Calculated properties

crystal, space group, method, energy of formation [eV per atom]
PtCuBe₂, Fm3̄m, r2SCAN+rVV10, -0.47